Relaxed structures from a DFT study of these cases:
- an O vacancy with added N near the interface of monoclinic HfO2(001) on amorphous SiO2
- an O vacancy near the interface of monoclinic HfO2(001) on amorphous SiO2

They can include metastable forms and reference structures, such as a clean host or a free molecule. Learned potentials proposed many of the starting structures, and made any amorphous part.

A periodic cell (Hf50NO177Si39, charge +5), relaxed in r2SCAN:
267
Lattice="11.4649 0 0 0.1224 11.5557 0 0 0 26.6217" pbc="T T T"
O 0.537 4.115 0.035
O 10.507 1.847 0.076
O 2.876 8.681 0.098
O 7.937 8.85 0.098
O 3.481 11.355 0.111
O 1.176 6.778 0.173
O 6.121 4.164 0.259
O 2.787 2.314 0.516
O 9.633 5.303 0.528
O 0.57 9.338 0.468
O 7.458 0.305 0.575
Hf 5.668 11.418 0.662
O 5.407 7 0.773
Hf 3.486 6.813 1.009
Hf 9.981 9.024 0.962
Hf 0.781 2.256 1.198
Hf 7.742 4.519 1.207
Hf 9.155 0.812 1.374
Hf 4.682 3.205 1.391
Hf 0.111 5.593 1.564
Hf 2.397 10.127 1.559
Hf 6.797 8.013 1.655
O 1.184 0.333 1.775
O 8.275 2.701 1.762
O 3.584 4.914 1.751
O 5.832 9.758 1.883
O 10.636 7.38 2.001
O 5.45 1.45 2.358
O 7.727 6.184 2.44
O 10.118 10.706 2.384
O 0.895 3.797 2.53
O 3.276 8.37 2.584
O 10.791 1.767 2.715
O 8.588 8.685 2.711
O 6.276 4.04 2.792
O 1.674 6.306 2.803
O 3.824 10.965 2.832
O 8.119 0.574 3.245
O 3.529 2.872 3.229
O 10.31 5.136 3.214
O 1.219 9.749 3.273
O 5.874 7.61 3.479
Hf 0.192 0.022 3.643
Hf 7.116 2.3 3.654
Hf 2.599 4.639 3.691
Hf 9.486 6.991 3.691
Hf 4.825 9.37 3.771
Hf 3.947 1.076 4.029
Hf 10.842 3.371 4.128
Hf 6.301 5.709 4.142
Hf 1.752 7.957 4.138
Hf 8.647 10.329 4.07
O 1.909 0.812 4.41
O 8.831 3.041 4.492
O 4.299 5.432 4.465
O 6.633 10.061 4.473
O 11.213 7.574 4.583
O 5.846 1.344 5.038
O 10.518 10.572 5.048
O 1.28 3.66 5.088
O 8.205 5.948 5.1
O 3.626 8.289 5.192
O 11.112 1.491 5.328
O 6.577 3.827 5.362
O 2.042 6.108 5.43
O 8.933 8.409 5.374
O 4.37 10.742 5.438
O 3.56 2.083 5.883
O 10.473 4.41 5.945
O 8.248 11.358 5.897
O 5.941 6.648 6.032
O 1.349 8.996 5.967
Hf 1.56 1.776 6.263
Hf 8.465 4.053 6.317
Hf 10.83 8.658 6.339
Hf 6.282 11.005 6.301
Hf 3.914 6.401 6.356
Hf 9.864 0.448 6.693
Hf 5.281 2.81 6.663
Hf 7.714 7.337 6.738
Hf 0.733 5.103 6.769
Hf 3.078 9.688 6.789
O 2.095 11.462 7.04
O 4.319 4.593 7.122
O 6.724 9.155 7.115
O 8.927 2.247 7.17
O 11.298 6.917 7.281
O 6.144 1.099 7.678
O 1.603 3.403 7.699
O 10.822 10.311 7.666
O 8.573 5.664 7.751
O 3.977 7.958 7.838
O 0.036 1.325 7.927
O 6.988 3.632 7.971
O 2.402 5.973 8.111
O 9.287 8.223 8.081
O 4.755 10.521 8.124
O 4.2 2.525 8.444
O 8.7 0.056 8.522
O 11.097 4.752 8.597
O 6.658 7.014 8.646
O 2.006 9.348 8.628
Hf 5.705 8.741 8.844
Hf 7.825 1.868 8.923
Hf 1.03 11.181 8.859
Hf 3.281 4.267 8.96
Hf 10.213 6.547 9.082
Hf 4.634 0.762 9.239
Hf 0.037 2.932 9.309
Hf 7.14 5.168 9.373
Hf 9.36 9.867 9.369
Hf 2.468 7.583 9.506
O 2.603 0.48 9.594
O 5.099 4.962 9.786
O 9.546 2.439 9.864
O 7.168 9.617 9.903
O 0.557 7.058 10.028
O 11.233 10.195 10.191
O 1.892 3.266 10.282
O 6.416 0.789 10.399
O 8.949 5.364 10.383
O 0.396 1.097 10.542
O 7.225 3.281 10.551
O 4.504 7.934 10.574
O 2.885 5.637 10.76
O 9.717 7.917 10.758
O 4.201 1.984 10.931
N 4.321 10.777 10.939
O 9.025 10.992 11.145
O 11.127 3.922 11.2
O 2.119 8.795 11.318
Hf 2.268 1.514 11.41
O 6.772 6.17 11.481
Hf 9.091 3.6 11.587
Hf 4.846 5.857 11.562
Hf 0.101 8.178 11.826
Hf 7.234 10.429 11.777
O 3.491 11.136 11.791
Hf 10.808 11.545 11.859
Hf 5.962 2.132 11.963
Hf 1.324 4.678 11.981
Hf 3.845 9.052 12.209
Hf 8.476 6.984 12.411
O 7.787 8.788 12.527
O 4.895 4.025 12.626
O 1.5 6.758 12.746
O 11.054 9.819 12.714
O 9.684 1.647 12.822
O 2.432 3.052 12.803
O 1.081 0.477 12.942
O 7.275 0.577 12.977
O 7.561 2.988 13.06
O 9.232 4.923 13.108
O 4.048 7.252 13.135
O 5.513 10.188 13.089
O 10.517 6.974 13.177
O 4.729 1.123 13.297
O 0.315 4.627 13.643
Si 8.291 1.666 13.695
Si 3.663 3.688 13.675
Si 2.666 6.677 13.858
O 2.986 5.124 13.97
Si 10.485 5.49 14.003
O 1.816 9.726 14.184
Si 5.265 11.405 14.226
O 8.204 6.956 14.404
Si 1.101 11.249 14.368
O 11.038 11.112 14.933
O 4.064 2.998 15.023
O 4.105 10.692 15.083
O 2.36 7.393 15.247
O 8.275 1.638 15.307
O 6.174 0.246 15.381
O 9.06 9.269 15.433
O 1.832 0.423 15.534
O 10.371 5.37 15.596
Si 1.673 8.814 15.588
Si 8.365 7.81 15.756
O 0.102 8.717 15.858
Si 10.456 9.916 15.916
Si 6.959 1.342 16.274
Si 3.094 11.079 16.289
O 6.89 8.026 16.352
O 6.11 2.706 16.525
Si 4.665 3.444 16.473
O 4.702 5.063 16.537
O 2.433 9.653 16.739
O 9.196 7.103 16.977
Si 10.323 5.946 17.118
O 10.341 10.51 17.39
O 3.627 0.328 17.493
O 3.581 2.953 17.547
O 0.293 6.588 17.518
O 4.661 7.606 17.494
O 7.275 0.696 17.709
Si 6.119 8.295 17.739
Si 4.286 6.044 17.784
O 6.241 9.893 17.917
O 2.726 5.924 18.114
O 10.039 4.822 18.275
Si 3.176 1.633 18.373
O 1.594 1.539 18.651
Si 7.087 11.018 18.736
Si 1.323 6.376 18.753
O 5.181 5.513 19.022
Si 10.144 10.596 18.993
O 6.712 7.638 19.101
O 8.543 10.56 19.293
O 10.753 0.387 19.495
O 1.504 7.739 19.587
O 4.07 1.667 19.696
Si 10.785 4.424 19.697
O 0.716 5.247 19.737
O 10.889 9.36 19.732
Si 0.456 1.456 19.815
O 11.159 2.869 19.864
Si 6.217 6.346 19.943
O 6.068 11.349 19.944
O 7.484 5.442 20.313
Si 0.833 8.933 20.419
O 1.896 10.166 20.426
Si 4.898 0.748 20.726
O 9.883 4.806 20.988
O 1.246 1.033 21.192
O 5.42 6.734 21.316
O 5.9 1.677 21.571
Si 8.401 5.003 21.566
Si 2.25 11.262 21.582
O 3.862 11.539 21.596
O 5.22 4.153 21.958
O 0.571 8.518 21.976
O 7.782 3.607 22.169
Si 6.289 3.005 22.376
Si 5.032 5.68 22.474
O 8.353 6.188 22.705
O 1.727 10.633 23.009
O 3.56 5.847 23.082
Si 0.767 9.344 23.349
O 6.001 5.85 23.767
O 6.094 2.542 23.933
O 10.795 9.786 23.947
Si 7.399 6.594 23.959
O 7.118 8.16 24.244
O 10.159 0.694 24.302
O 1.691 4.747 24.34
O 11.271 2.989 24.391
Si 3.208 5.208 24.523
O 1.365 8.415 24.546
O 8.291 10.409 24.468
O 3.572 1.46 24.604
O 10.678 5.499 24.744
Si 9.824 10.763 24.753
Si 4.833 2.486 24.9
O 4.116 3.93 24.961
Si 0.322 4.375 25.037
Si 11.114 1.614 25.171
O 8.099 6.018 25.326
Si 7.29 9.409 25.259
O 1.146 1.077 25.669
O 3.382 6.248 25.726
O 5.973 10.221 25.709
Si 9.651 6.201 25.762
Si 2.772 1.112 25.972
O 10.114 7.713 26.005
Si 1.395 8.265 26.138
O 5.239 1.876 26.383
O 9.942 10.775 26.399

A periodic cell (Hf50NO177Si39, charge +4, net moment 1 μB), relaxed in r2SCAN:
267
Lattice="11.4649 0 0 0.1224 11.5557 0 0 0 26.6217" pbc="T T T"
O 0.558 4.078 0.028
O 10.509 1.836 0.075
O 2.935 8.641 0.064
O 7.976 8.848 0.088
O 3.466 11.316 0.085
O 1.25 6.728 0.233
O 6.131 4.146 0.284
O 2.797 2.293 0.48
O 9.675 5.293 0.546
O 0.632 9.304 0.478
O 7.476 0.277 0.562
Hf 5.714 11.388 0.565
O 5.55 6.994 0.694
Hf 3.634 6.778 0.85
Hf 10.036 9.018 0.928
Hf 0.799 2.241 1.181
Hf 7.751 4.517 1.191
Hf 9.144 0.796 1.341
Hf 4.702 3.178 1.324
Hf 0.159 5.582 1.547
Hf 2.423 10.09 1.512
Hf 6.856 8.023 1.635
O 1.224 0.325 1.792
O 8.317 2.715 1.798
O 3.62 4.927 1.754
O 5.844 9.746 1.857
O 10.692 7.379 2.028
O 5.474 1.476 2.358
O 10.143 10.711 2.386
O 0.918 3.782 2.523
O 7.773 6.184 2.452
O 3.291 8.35 2.551
O 10.835 1.756 2.735
O 8.639 8.681 2.712
O 6.31 4.05 2.808
O 3.831 10.962 2.809
O 1.64 6.259 2.894
O 8.127 0.561 3.221
O 3.482 2.829 3.172
O 10.327 5.116 3.222
O 1.22 9.717 3.233
O 5.879 7.588 3.451
Hf 7.154 2.301 3.609
Hf 0.351 11.553 3.616
Hf 2.635 4.62 3.659
Hf 9.538 6.973 3.664
Hf 4.84 9.358 3.703
Hf 3.973 1.071 3.98
Hf 8.686 10.331 4.031
Hf 10.874 3.367 4.111
Hf 6.333 5.714 4.111
Hf 1.783 7.95 4.084
O 6.662 10.052 4.438
O 1.949 0.718 4.498
O 8.868 3.001 4.541
O 4.333 5.385 4.492
O 11.261 7.522 4.642
O 5.856 1.336 5.025
O 10.536 10.563 5.044
O 1.304 3.644 5.097
O 8.235 5.924 5.103
O 3.634 8.272 5.146
O 11.159 1.487 5.354
O 6.608 3.819 5.382
O 8.994 8.385 5.373
O 4.376 10.722 5.376
O 2.075 6.106 5.494
O 3.592 2.146 5.843
O 8.275 11.415 5.849
O 10.502 4.444 5.942
O 1.372 9.115 5.888
O 5.979 6.674 6.006
Hf 6.304 11.042 6.21
Hf 1.611 1.775 6.261
Hf 8.504 4.046 6.311
Hf 3.954 6.4 6.325
Hf 10.888 8.639 6.324
Hf 5.306 2.826 6.642
Hf 9.887 0.451 6.658
Hf 7.777 7.306 6.689
Hf 3.114 9.675 6.721
Hf 0.758 5.097 6.775
O 6.859 9.168 7.028
O 9.014 2.272 7.236
O 4.4 4.623 7.201
O 2.22 0.002 7.304
O 11.373 6.942 7.396
O 10.868 10.332 7.642
O 6.192 1.158 7.66
O 1.616 3.398 7.704
O 3.993 8 7.723
O 8.598 5.675 7.773
O 0.077 1.27 7.941
O 4.922 10.577 7.931
O 7.021 3.638 7.994
O 9.294 8.207 8.087
O 2.414 5.975 8.189
O 4.147 2.466 8.444
O 8.667 0.011 8.471
O 1.784 9.19 8.486
O 11.059 4.697 8.592
O 6.594 6.967 8.634
Hf 5.772 8.766 8.638
Hf 0.984 11.065 8.81
Hf 7.887 1.853 8.915
Hf 3.355 4.311 8.986
Hf 10.17 6.504 9.093
Hf 4.712 0.735 9.158
Hf 0.106 2.916 9.298
Hf 7.095 5.152 9.4
Hf 9.264 9.844 9.371
Hf 2.322 7.609 9.55
O 7.133 9.55 9.91
O 3.259 10.916 9.866
O 9.647 2.222 9.97
O 5.114 4.861 9.969
O 4.148 8.834 10.088
O 11.131 10.24 10.162
O 6.367 0.759 10.335
O 1.921 3.459 10.286
O 0.54 6.729 10.316
O 8.896 5.347 10.4
O 0.759 0.985 10.453
O 7.281 3.211 10.536
N 3.951 10.088 10.63
O 9.733 7.934 10.737
O 3.034 5.889 10.79
O 4.077 1.768 10.909
O 8.92 11.003 11.129
O 11.109 3.86 11.167
O 1.936 8.869 11.358
O 6.703 6.257 11.525
Hf 9.093 3.533 11.601
Hf 10.615 0.092 11.727
Hf 2.236 1.628 11.732
Hf 1.212 4.968 11.735
Hf 4.831 5.798 11.81
Hf 7.144 10.377 11.785
Hf 5.921 2.104 11.933
Hf 11.487 8.269 11.91
Hf 8.427 6.971 12.466
O 2.904 11.509 12.461
O 4.95 3.912 12.616
O 7.796 8.804 12.594
O 10.942 9.981 12.697
O 9.547 1.673 12.791
O 2.41 3.324 12.824
O 1.497 6.874 12.824
Hf 3.325 9.716 12.769
O 4.043 7.637 12.877
O 7.182 0.573 12.958
O 5.381 10.393 13.002
O 0.549 0.806 13.136
O 7.475 3.005 13.055
O 9.289 4.892 13.08
O 10.474 7.015 13.233
O 4.796 1.417 13.473
O 0.407 4.736 13.509
Si 8.177 1.675 13.693
Si 3.686 3.799 13.69
O 3.502 5.437 13.736
Si 2.822 6.904 13.713
Si 10.536 5.479 13.972
Si 5.101 0.001 14.196
O 1.607 9.847 14.166
O 8.086 6.825 14.398
Si 0.779 11.394 14.424
O 3.932 10.787 14.893
O 3.825 3.21 15.125
O 2.534 7.603 15.131
O 10.838 11.026 15.123
O 8.149 1.621 15.301
O 6.074 0.169 15.447
O 1.656 0.512 15.507
O 8.983 9.075 15.49
O 10.433 5.268 15.554
Si 1.613 8.86 15.568
Si 8.262 7.624 15.79
O 11.535 8.599 15.824
Si 10.35 9.734 16.012
Si 2.97 11.192 16.186
Si 6.851 1.319 16.299
O 6.798 7.81 16.395
O 5.976 2.681 16.472
Si 4.585 3.518 16.539
O 4.724 5.125 16.623
O 2.347 9.765 16.674
O 9.124 6.885 16.959
Si 10.317 5.802 17.098
O 3.606 0.443 17.318
O 0.245 6.513 17.512
O 10.278 10.202 17.518
O 3.539 3.03 17.648
O 4.604 7.668 17.613
O 7.198 0.718 17.743
Si 6.114 8.272 17.777
O 6.344 9.857 17.839
Si 4.259 6.094 17.868
O 2.688 5.941 18.109
O 10.062 4.661 18.238
Si 3.149 1.639 18.362
O 1.577 1.48 18.634
Si 7.058 10.994 18.749
Si 1.271 6.33 18.76
O 5.133 5.551 19.109
O 6.718 7.639 19.146
Si 10.102 10.505 19.097
O 10.772 0.306 19.433
O 8.505 10.599 19.365
O 1.403 7.699 19.58
O 4.049 1.566 19.664
Si 10.788 4.325 19.694
O 0.711 5.161 19.714
Si 0.451 1.374 19.819
O 11.146 2.777 19.898
O 10.797 9.31 19.933
O 5.987 11.232 19.925
Si 6.23 6.347 19.994
O 7.488 5.407 20.308
Si 0.792 8.866 20.493
O 1.872 10.085 20.458
Si 4.878 0.673 20.72
O 9.879 4.757 20.959
O 1.241 0.958 21.189
O 5.488 6.734 21.389
O 5.904 1.634 21.496
Si 8.403 4.94 21.559
Si 2.242 11.192 21.6
O 3.848 11.489 21.611
O 5.268 4.121 21.933
O 0.613 8.412 22.042
O 7.8 3.527 22.138
Si 6.298 2.936 22.34
Si 5.071 5.63 22.494
O 8.363 6.106 22.715
O 3.576 5.764 23.035
O 1.735 10.569 23.033
Si 0.784 9.277 23.394
O 6.022 5.782 23.802
O 6.085 2.438 23.881
Si 7.421 6.531 23.976
O 10.815 9.748 23.962
O 7.169 8.103 24.238
O 10.166 0.666 24.295
O 1.722 4.694 24.337
O 11.272 2.964 24.386
Si 3.247 5.146 24.495
O 8.315 10.383 24.465
O 3.543 1.394 24.555
O 1.374 8.338 24.578
O 10.713 5.476 24.749
Si 9.845 10.734 24.765
Si 4.821 2.401 24.852
O 4.143 3.854 24.922
Si 0.352 4.344 25.029
Si 11.113 1.592 25.167
Si 7.316 9.369 25.239
O 8.138 5.971 25.344
O 3.505 6.207 25.642
O 1.138 1.051 25.679
O 5.974 10.152 25.665
Si 9.693 6.179 25.771
Si 2.775 1.076 25.944
O 10.163 7.684 26.024
Si 1.433 8.197 26.169
O 5.223 1.803 26.339
O 9.998 10.76 26.4

A periodic cell (Hf50NO177Si39, charge +4, net moment 1 μB), relaxed in r2SCAN:
267
Lattice="11.4649 0 0 0.1224 11.5557 0 0 0 26.6217" pbc="T T T"
O 0.537 4.088 0.029
O 10.488 1.847 0.073
O 2.91 8.651 0.074
O 7.953 8.855 0.098
O 3.447 11.322 0.109
O 1.23 6.739 0.225
O 6.106 4.163 0.286
O 2.776 2.297 0.49
O 9.65 5.302 0.547
O 0.61 9.309 0.486
O 7.458 0.279 0.575
Hf 5.696 11.397 0.576
O 5.524 7.01 0.703
Hf 3.609 6.786 0.839
Hf 10.012 9.024 0.928
Hf 0.776 2.248 1.179
Hf 7.727 4.526 1.193
Hf 9.128 0.803 1.344
Hf 4.681 3.19 1.329
Hf 0.136 5.596 1.545
Hf 2.4 10.093 1.531
Hf 6.827 8.039 1.647
O 1.191 0.322 1.786
O 8.288 2.719 1.794
O 3.591 4.94 1.752
O 5.817 9.761 1.881
O 10.659 7.385 2.027
O 5.451 1.478 2.361
O 10.122 10.715 2.392
O 0.896 3.791 2.521
O 7.745 6.194 2.458
O 3.269 8.353 2.579
O 10.808 1.767 2.726
O 8.612 8.689 2.72
O 6.284 4.059 2.809
O 3.803 10.959 2.848
O 1.607 6.272 2.9
O 8.111 0.566 3.236
O 3.481 2.851 3.178
O 10.3 5.126 3.219
O 1.203 9.726 3.264
O 5.857 7.598 3.467
Hf 0.203 0.008 3.614
Hf 7.133 2.307 3.609
Hf 2.613 4.634 3.655
Hf 9.503 6.978 3.667
Hf 4.814 9.36 3.734
Hf 3.96 1.086 3.982
Hf 8.666 10.332 4.039
Hf 10.848 3.378 4.102
Hf 6.311 5.721 4.12
Hf 1.761 7.95 4.11
O 1.923 0.773 4.449
O 8.843 3.022 4.53
O 4.308 5.399 4.502
O 6.642 10.045 4.467
O 11.224 7.533 4.641
O 5.844 1.342 5.028
O 1.279 3.661 5.09
O 8.205 5.942 5.116
O 10.518 10.566 5.053
O 3.621 8.277 5.195
O 11.128 1.492 5.341
O 6.588 3.834 5.376
O 8.948 8.402 5.389
O 4.371 10.726 5.441
O 2.055 6.114 5.492
O 3.571 2.144 5.84
O 10.481 4.452 5.937
O 1.349 9.066 5.942
O 8.251 11.392 5.871
O 5.948 6.676 6.029
Hf 1.583 1.784 6.233
Hf 6.294 10.999 6.247
Hf 8.483 4.068 6.303
Hf 3.933 6.397 6.339
Hf 10.846 8.636 6.327
Hf 5.297 2.819 6.62
Hf 9.861 0.459 6.652
Hf 7.728 7.334 6.726
Hf 0.741 5.095 6.767
Hf 3.079 9.681 6.765
O 6.761 9.163 7.114
O 8.981 2.274 7.203
O 4.382 4.611 7.187
O 2.196 11.52 7.164
O 11.374 6.951 7.394
O 6.191 1.134 7.651
O 1.606 3.398 7.702
O 10.833 10.325 7.655
O 8.589 5.682 7.778
O 3.959 7.978 7.835
O 0.035 1.301 7.936
O 7.008 3.642 7.99
O 9.293 8.22 8.089
O 4.813 10.548 8.111
O 2.416 5.943 8.164
O 4.159 2.472 8.412
O 8.685 0.039 8.495
O 11.053 4.708 8.581
O 1.909 9.28 8.584
O 6.631 6.997 8.656
Hf 5.712 8.742 8.808
Hf 0.936 11.113 8.793
Hf 7.889 1.882 8.915
Hf 3.344 4.273 8.972
Hf 10.197 6.518 9.095
Hf 4.784 0.782 9.166
Hf 0.064 2.922 9.293
Hf 7.119 5.165 9.395
Hf 9.312 9.859 9.368
Hf 2.46 7.563 9.5
O 2.805 0.055 9.715
O 9.599 2.331 9.93
O 5.114 4.918 9.915
O 7.155 9.602 9.934
O 11.189 10.211 10.177
O 1.909 3.343 10.283
O 0.565 6.71 10.286
O 6.425 0.798 10.365
O 8.918 5.364 10.411
O 0.589 1.058 10.505
O 7.259 3.262 10.548
O 4.457 8.108 10.509
O 9.751 7.941 10.733
N 3.589 10.926 10.653
O 2.976 5.74 10.787
O 4.143 1.905 10.896
O 9.01 11.026 11.133
O 11.113 3.883 11.173
O 2.018 8.771 11.229
Hf 2.253 1.674 11.611
Hf 9.096 3.58 11.599
O 6.732 6.214 11.558
Hf 4.83 5.826 11.73
Hf 10.688 0.062 11.807
Hf 1.212 4.965 11.753
Hf 7.249 10.421 11.798
Hf 11.528 8.234 11.867
O 3.058 11.202 11.851
Hf 5.954 2.135 11.955
Hf 3.767 9.179 12.078
Hf 8.456 6.977 12.476
O 4.942 3.947 12.625
O 7.824 8.812 12.593
O 11.021 9.918 12.696
O 9.641 1.66 12.825
O 2.396 3.26 12.799
O 1.526 6.905 12.807
O 7.228 0.612 12.943
O 5.391 10.333 12.895
O 0.894 0.654 13.071
O 7.538 3.012 13.062
O 9.315 4.901 13.105
O 4.053 7.522 13.125
O 10.51 7.012 13.201
O 4.685 1.278 13.323
O 0.441 4.763 13.545
Si 8.248 1.68 13.699
Si 3.662 3.77 13.675
O 3.342 5.353 13.796
Si 2.727 6.832 13.862
Si 10.559 5.5 13.994
Si 5.171 11.478 14.144
O 1.683 9.787 14.212
O 8.177 6.877 14.415
Si 0.95 11.305 14.435
O 3.98 10.784 14.961
O 10.908 11.084 15.012
O 3.864 3.099 15.068
O 6.123 0.181 15.306
O 8.198 1.617 15.302
O 2.382 7.454 15.28
O 9.013 9.169 15.493
O 1.713 0.46 15.59
O 10.455 5.314 15.576
Si 1.634 8.857 15.611
Si 8.33 7.701 15.799
O 11.541 8.697 15.917
Si 10.385 9.857 15.987
Si 6.862 1.286 16.244
Si 3.042 11.134 16.251
O 5.988 2.645 16.438
O 6.852 7.836 16.38
Si 4.58 3.454 16.497
O 4.685 5.065 16.569
O 2.432 9.7 16.729
O 9.198 6.979 16.975
Si 10.36 5.863 17.121
O 3.646 0.379 17.416
O 0.308 6.535 17.524
O 10.278 10.44 17.458
O 3.531 2.974 17.604
O 4.637 7.602 17.565
O 7.184 0.668 17.683
Si 4.283 6.035 17.837
Si 6.126 8.243 17.759
O 6.305 9.833 17.851
O 2.728 5.902 18.168
O 10.079 4.732 18.266
Si 3.159 1.614 18.388
O 1.586 1.457 18.665
Si 7.044 10.978 18.728
Si 1.316 6.353 18.787
O 5.204 5.481 19.041
O 6.731 7.608 19.127
Si 10.104 10.567 19.063
O 8.501 10.59 19.336
O 10.745 0.35 19.524
O 1.465 7.732 19.589
O 4.058 1.624 19.7
Si 10.805 4.371 19.717
Si 0.458 1.403 19.85
O 0.716 5.221 19.762
O 10.832 9.325 19.805
O 11.182 2.824 19.89
O 5.986 11.26 19.905
Si 6.245 6.309 19.963
O 7.505 5.392 20.322
Si 0.801 8.909 20.455
O 1.866 10.139 20.452
Si 4.889 0.694 20.724
O 9.891 4.761 20.993
O 1.251 1.002 21.226
O 5.455 6.697 21.335
O 5.934 1.621 21.519
Si 8.412 4.943 21.582
Si 2.247 11.225 21.61
O 3.857 11.505 21.614
O 5.263 4.1 21.934
O 0.572 8.473 22.008
O 7.803 3.538 22.176
Si 6.305 2.932 22.358
Si 5.055 5.617 22.468
O 8.359 6.123 22.724
O 3.563 5.751 23.019
O 1.738 10.586 23.038
Si 0.768 9.303 23.38
O 6.004 5.797 23.775
O 6.074 2.442 23.9
Si 7.401 6.542 23.974
O 10.802 9.771 23.962
O 7.146 8.113 24.246
O 10.14 0.681 24.299
O 1.702 4.718 24.342
O 11.265 2.973 24.385
Si 3.234 5.153 24.487
O 8.296 10.389 24.474
O 3.529 1.391 24.569
O 1.353 8.358 24.57
O 10.687 5.481 24.751
Si 9.825 10.746 24.768
Si 4.803 2.405 24.861
O 4.118 3.856 24.925
Si 0.334 4.356 25.03
Si 11.096 1.602 25.167
Si 7.295 9.377 25.247
O 8.11 5.979 25.347
O 3.499 6.219 25.63
O 1.119 1.058 25.685
O 5.954 10.158 25.677
Si 9.666 6.186 25.77
Si 2.756 1.079 25.956
O 10.138 7.691 26.022
Si 1.41 8.211 26.163
O 5.205 1.812 26.351
O 9.979 10.77 26.404
